Calculated properties

| crystal | symmetry | system | functional | remark | result |
|---|---|---|---|---|---|
| low-density amorphous InGaZnO4 (mass density 5.53 g/cm³) containing an O_i defect | - | at a site where it rests at charge 0 as a peroxide ion, with O bonded to Zn at 1.89 Å, In at 2.10 Å, and O bonded to Ga at 1.88 Å, Zn at 2.13 Å, Fermi level at the conduction band minimum, against ½O2 | HSE06 | a learned potential made the glass; not checked against measurements, and a related check on crystals missed; one site in one model | charged-state formation energy (q = -2) -1.05 eV |
| 4H-SiC (space group P6₃mc) with 0.781% of the Si atoms replaced by In (3.8×10²⁰ cm⁻³) | - | neutral dopants in periodic images, 4 C neighbours (hexagonal site), cell of undoped host at r2SCAN, 3m | r2SCAN | not checked against measurements; another form is close in energy, and other methods may prefer it | average relative change in lattice parameter for an unconstrained cell 0.131 %; fractional change in the c lattice constant if the supercell were relaxed 0.165 %; relative linear expansion perpendicular to c expected on cell optimization 0.115 %; solute lattice expansion coefficient (linear strain per solute number density) 3.48 Å³; calculated band gap change due to dopant-induced lattice strain alone -0.002 eV |
| HfZrO4 | Pc | Ga_Hf-W_Hf complex, polar orthorhombic phase, Hf and Zr in alternate (001) planes, charge -1, spin 1, about C1 symmetry, nucleus: Hf with 7 O at 2.04 to 2.26 Å, 3.53 Å from the atom with the most spin | HSE06 | hardly checked against measurements for such a metal; the isotropic part lacks core polarization | smallest-magnitude principal value of the ¹⁷⁷Hf hyperfine tensor 4.03 MHz; ¹⁷⁷Hf principal hyperfine coupling constant (middle by magnitude) 4.22 MHz; principal component of A(¹⁷⁷Hf) with the largest absolute value 4.92 MHz |
| the gas-phase ligand exchange Al(C2H5)2F + Zn(C2H5)2 → Al(C2H5)3 + Zn(C2H5)F | - | - | PW6B95-D3(BJ)//ωB97X-D3(BJ) | not checked against measurements | Δ_rH(298 K) 86.0 kJ mol⁻¹ |
| MgZn7Se8 | F-43m | Ge_Zn center, chemically ordered alloy, 4b position with a first shell of 4 Se at a mean radius of 2.47 Å, each μ fixed at its elemental-phase value | rev-vdW-DF2 with HSE06 band edges | not checked against measurements | defect formation energy at mid-gap 1.88 eV; thermodynamically stable charge state at E_F = E_VBM + E_g/2 0.00 e |
| the reaction NiCp2* + H* → Ni(Cp)* + CpH* on Al-terminated Ni2Al3(10-11) | - | - | rev-vdW-DF2 | this method puts whole depositions too far uphill | reaction energy at infinite separation of the adsorbed species -3.02 eV |
| ZrN | Fm-3m | vacancy-mediated migration of gallium, substitutional on the N site, paired with a N vacancy, chemical potentials limited by the elemental phases or spontaneous vacancy formation, competing compounds neglected | optB86b-vdW on r2SCAN geometries | the same calculation in r2SCAN missed its lab check; diffusion in real samples may be far faster | diffusion activation energy at the equilibrium vacancy concentration under Zr-rich conditions 3.06 eV; diffusion activation energy at the equilibrium vacancy concentration under N-rich conditions 5.88 eV |
| HCOOH/fluorinated rutile-TiO2(110) (F_t 5.2 nm⁻², F_br 5.2 nm⁻²) | - | non-dissociative adsorption, θ = 0.87 nm⁻² | HSE06-D3//r2SCAN+rVV10 | not checked against measurements; depends on the slab's thickness; the surface is metastable, as it has a lower form | adsorption energy (negative if bound) -0.31 eV |
| GaAlSb2 | P-4m2 | Ta on Ga's site, an ordered alloy, with the pure elements as reservoirs | rev-vdW-DF2 with HSE06 band edges | not checked against measurements | defect formation energy at mid-gap 3.12 eV; thermodynamically stable charge state at E_F = E_VBM + E_g/2 0.00 e |
| SiOC(CH3)(CHC(CH3)(O))* → acac* + Si* on the Pt(111) surface | - | acac: acetylacetonate | RPBE//rev-vdW-DF2 | - | intrinsic activation energy of the surface step, from the adsorbed reactant 0.67 eV |
| o-HfO2 | Pca21 | Al_Hf-Ti_Hf complex, ground-state configuration in each charge state | DD-r2SCAN | the pair may not be bound; not checked against measurements | charge-state transition level (-2/-3) referenced to the VBM 5.67 eV; pressure coefficient of the (-2/-3) transition level relative to the valence band maximum 26 meV/GPa; linear pressure coefficient of E_CBM − ε(-2/-3) -14 meV/GPa |
| Aurivillius-phase SrBi2Ta2O9 | Cmc21 | Ir on Bi's site | HSE06 | - | nearest-neighbour Ir–O distance, charge state -2 2.03 angstrom; off-center displacement of Ir (charge state -2) 1.11 angstrom |
| 2H-MoS2 | P63/mmc | La on Mo's site | DD-RSH-CAM | not converged with the cell's size; less sure for a partly filled d or f shell; the carriers may be the host's own; this method missed its lab check | charge-state transition level (-1/-2) under the CBM 0.70 eV |
| vacancy-compensated Al-doped zinc-blende ZnO (Al on 12.5% and vacancies on 6.25% of cation sites) | - | unstressed, disorder represented by a single Zn39Al6O48 quasirandom cell | r2SCAN+rVV10 | - | effective coordination number (ECN) of Zn 3.9; average bond length of Zn 1.960 angstrom; effective coordination number (ECN) of Al 4.0; average bond length of Al 1.775 angstrom; effective coordination number (ECN) of O 3.6; average bond length of O 1.921 angstrom |
| monolayer CuBiP2S6 with a CuInP2S6-type structure | - | relaxed from a polar start, dipole up | r2SCAN+rVV10 | not checked against measurements | minimum Bi–S distance for 6-fold coordinated Bi 2.77 angstrom; largest Bi-S separation within the 6-atom coordination shell of Bi 2.91 angstrom; Cu–S separation, Cu with coordination 3 2.23 angstrom |
| the third transition state in the aqueous cleavage of the Hf-O bond of HfF3-OHf(OH)3 (a cluster model of HfO2) by H2O2 (keeping its O-O bond) | - | 3 further explicit waters, etchant at 1 mol/L, a path on which the metal first binds the new group; at this point: H transfer | ωB97M-V/SMD//B3LYP-D4 | - | bond order (Wiberg) of the Hf–O linkage to the departing fragment 0.42; central Hf atomic charge (IAO) 1.79 e; intrinsic atomic orbital (IAO) charge of the departing oxygen -0.79 e |
| Al8SbAs7 | F-43m | Au on Al's site, an ordered alloy, on the 16e site with 3 As + 1 Sb neighbours at a mean 2.49 Å | HSE06 | - | nearest-neighbour Au–As distance, charge state -2 2.49 angstrom; off-center displacement of Au (charge state -2) 0.39 angstrom |
| amorphous Si3N4 with 4.3 NH2 and 4.3 NH per nm² | - | C atom (in a molecule with no bond to the surface; bonded to 3 H and O) of intact adsorbed MeOH, coverage 0.86 per nm² | PBEsol ΔSCF on r2SCAN+rVV10 geometries | its lab check passed, but had no case like this; one small patch, and a learned potential made the glass; the surface is metastable, as it has a lower form | BE(C 1s) relative to E_vac of the surface prior to adsorption (single-line experimental calibration) 290.52 eV |
| unsaturated Si bond on an Si atom bonded to one Ge, one O and one Si near the interface of HfO2/SiO2 on Si0.5Ge0.5(001) with the in-plane lattice constant of Si | - | 0.4 Å into the Si0.5Ge0.5 from interface 4, the lower (001) face of Si0.5Ge0.5 against SiO2, total charge 0, reaction: among the atoms of Si• + HF, a step that breaks Hf-F and forms Si-F | LC-ωPBE | one path at one site in one model; the reactants have a lower arrangement; the products have a lower arrangement; not checked against measurements | reaction energy, ΔE 0.78 eV |
| the gas-phase dissociative ionization e⁻ + YCl2(OiPr) → YCl(OiPr)⁺ + Cl + 2 e⁻ | - | - | CCSD(T)//ωB97X-D3(BJ) | not checked against measurements | thermochemical threshold at 0 K 11.23 eV |
| SiI3N(CH3)2 on the Si/Ti-terminated C54 TiSi2(131) surface (a < b < c setting) | - | - | RPBE//rev-vdW-DF2 | the same calculation in rev-vdW-DF2 missed its lab check; an adsorbed state has a lower form, perhaps behind a barrier; some starts fell apart, so it may be short-lived | adsorption energy E_ads (negative = bound) -0.38 eV; E_f vs. CH4(g), NH3(g), SiH4(g), HI(g) and H2(g) -0.16 eV |
| H3PO4-assisted hydrolysis of the Ge–Si bond in the SiGe cluster model Ge(SiH3)2(OH)-SiH3 in aqueous solution | - | extra explicit H2O: 3, etchant: 1 mol/L, pathway: direct, no adduct | B3LYP-D4/C-PCM | this method missed its lab check; ωB97M-V's barriers for Ge and SiGe are far above those from measured etch rates | free energy rise between the two structures that determine the ωB97M-V barrier (25 °C) 161.6 kJ mol⁻¹ |
| the reaction Rh(cyclo[CCHCHCHCH])(CO)2* → Rh(CO)2* + cyclo[CCHCHCHCH]* on Rh(100) | - | - | optB88-vdW//rev-vdW-DF2 | this method puts whole depositions too far uphill; an adsorbate's ring lies on the surface, and has nearly left its metal | reaction energy at infinite separation of the adsorbed species 0.55 eV |
| Si substituting for C close to the interface between Al2O3 and 4H-SiC(0001) | - | 3.2 Å into 4H-SiC from interface 2 (C face, (000-1), 4H-SiC/Al2O3), site bonded to 4 Si | TASK | one site in one model; the same calculation in HSE06 missed its lab check | thermodynamic charge-state transition energy (+1/0) measured from the valence band top of 4H-SiC 0.11 eV; thermodynamic charge-state transition energy (0/-2) measured from the valence band top of 4H-SiC 2.00 eV |
| amorphous Ta4N with one added Re atom | - | geometry-optimized from the largest cavities, site average | RPBE on r2SCAN geometries | not checked against measurements; a learned potential made the glass | solution energy referenced to bulk Re -0.11 eV |
| an N dangling bond (backed by two Al and one Ga) with added F near the interface of SiO2 on the polar faces of Al0.25Ga0.75N | - | 1.0 Å into the Al0.25Ga0.75N from interface 2, the N face, (000-1), of Al0.25Ga0.75N against SiO2 | HISS | one site in one model; a lower structure may be missing; the passivant doesn't stay bonded at the defect; the defect moves or rebonds away from this site; the same calculation in HSE06 missed its lab check | E(0/-1) − E_V, with E_V of Al0.25Ga0.75N 2.11 eV; E(-1/-2) − E_V, with E_V of Al0.25Ga0.75N 2.77 eV |
| TaC | Fm-3m | Bi_Ta center, chemical potentials bounded by the elemental phases or spontaneous vacancy formation, competing compounds not considered | optB86b-vdW on r2SCAN geometries | not checked against measurements | defect formation energy of dissolved Bi, Ta-rich chemical potentials, bulk Bi reference 6.94 eV; defect formation energy of dissolved Bi, C-rich chemical potentials, bulk Bi reference 6.34 eV |
| O vacancy with added F near the amorphous SiO2/amorphous InGaZnO4 interface | - | 0.1 Å from interface 2 on the amorphous SiO2 side | TASK | one site in one model; one charge is only metastable; the glass itself may hold the carrier; the same calculation in HSE06 missed its lab check | (+1/0) charge transition level above the a-InGaZnO4 VBM 2.61 eV |
| wurtzite GaN | P63mc | Co on Ga's site, charge +2, no free-carrier scattering, 1e20 defects/cm³ | r2SCAN + T-matrix and Boltzmann transport | this method missed its lab check on dopants that give free carriers; the defect's scattering is probably a little low; the change in the bonds probably reaches beyond the atoms calculated | average inverse relaxation time for phonon-defect scattering at 1 THz 0.0086 ns⁻¹; average inverse relaxation time for phonon-defect scattering at 1.5 THz 0.056 ns⁻¹; average inverse relaxation time for phonon-defect scattering at 2 THz 0.23 ns⁻¹; average inverse relaxation time for phonon-defect scattering at 3 THz 2.0 ns⁻¹; average inverse relaxation time for phonon-defect scattering at 4 THz 11 ns⁻¹; average inverse relaxation time for phonon-defect scattering at 6 THz 53 ns⁻¹ |
| Ir(cod)Cp adsorbed on Ir(211) precovered with 7.7 NH per nm² | - | 1.82 nm² cell, cod: 1,5-cyclooctadiene | rev-vdW-DF2 | - | total net Bader charge summed over the adsorbate atoms 0.03 e; change in surface work function after adsorption -0.13 eV; highest harmonic vibrational frequency of the adsorbate 3095 cm-1 |
| OH-terminated α-cristobalite SiO2(101) with 4.9 single Si-OH groups per nm² | - | band of the Si-O stretch of OH bonded to Si (mixed with the motion of the slab's own bonds; bend of OH bonded to Si; the lower in wavenumber of 2 such; one mode per cell) at the reacting site after the step O-HfI3* + H → O-HfI2* + HI (earlier: HfI4 binds at O-H and loses I as HI), in-plane cell area of 1.6 nm² | PBEsol | such values missed their lab check in r2SCAN+rVV10; the product may have lower forms; less sure, as it couples to atoms that were held | harmonic wavenumber 856 cm-1 |
| interfacial diffusion of B at the Ru(0001)/TiN(111) coincidence interface with N-terminated TiN | - | 16:13 lattice match, 13.9° rotation, strains of 0.3% and 0.3% in TiN | r2SCAN | this method missed its lab check; an idealized interface | ΔE_sub of B relative to the most stable B state there 0.22 eV; energy difference between interstitial B and the most stable state of B there 0.00 eV |